Simulation summary

Compound; Symmetry; System; Method; Remark; Result
silicon; -; nearest-neighbor Zn(Si)–In(Si) pair, charge 0, spin 1/2, about Cs symmetry, nucleus: Si with 4 Si at 2.35 to 2.36 Å, 3.79 Å from the atom with the most spin, mean of 2 alike; r²SCAN on HSE06 geometries; the cell is far too small for this state; net spin on the atom (in its Voronoi cell) 0.018 electrons
low quartz (silicon dioxide); -; nearest-neighbor P(Si)–P(Si) pair, charge +1, spin 1/2, about C1 symmetry, nucleus: P with 4 O at 1.50 to 1.55 Å, part of the defect, 3.19 Å from the atom with the most spin; PBEsol on HSE06 geometries; this charge is never the stable one; net spin on the atom (in its Voronoi cell) 0.015 electrons
4H-silicon carbide; -; nearest-neighbor F(C)–B(C) pair, 4H polytype, charge +1, spin 1/2, on the quasi-cubic site of C and the quasi-cubic site of C, about C1 symmetry, nucleus: Si with 2 C at 1.83 to 1.84 Å and 1 B at 1.87 Å, 3.42 Å from the atom with the most spin; DD-PBE0 on HSE06 geometries; this charge is never the stable one; net spin on the atom (in its Voronoi cell) 0.143 electrons
ferroelectric orthorhombic hafnia; -; C(O) center, charge +3, spin 1/2, on the O site with 4 Hf at a mean 2.18 Å, about C1 symmetry, nucleus: Hf with 7 O at 2.02 to 2.28 Å, 3.21 Å from the atom with the most spin; DD-PBE0 on HSE06 geometries; the electron may be partly the host's own; net spin on the atom (in its Voronoi cell) 0.011 electrons
corundum (aluminum oxide); -; nearest-neighbor V(O)–V(O) pair, charge -1, spin 1/2, about Ci symmetry, nucleus: Al with 5 O at 1.88 to 1.98 Å, 2.86 Å from the atom with the most spin, mean of 2 alike; PBEsol on HSE06 geometries; -; net spin on the atom (in its Voronoi cell) 0.028 electrons
zinc-blende Si0.5Ge0.5; -; nearest-neighbor V(Si)–P(Ge) pair, an ordered alloy, charge 0, spin 1/2, about Cs symmetry, nucleus: Ge with 3 Si at 2.41 to 2.50 Å, 3.64 Å from the atom with the most spin, mean of 2 alike; PBEsol on HSE06 geometries; -; net spin on the atom (in its Voronoi cell) 0.035 electrons
beta-silicon nitride; P6_3/m, No. 176; Mn(Si) center, charge +1, spin 1, about Cs symmetry, nucleus: Si with 4 N at 1.72 to 1.75 Å, 2.95 Å from the atom with the most spin, mean of 2 alike; HSE; -; "net spin on the atom (in its Voronoi cell) 0.008 electrons; net s spin on the atom (in its PAW sphere) 0.002 electrons; net p spin on the atom (in its PAW sphere) 0.004 electrons; net d spin on the atom (in its PAW sphere) 0.001 electrons"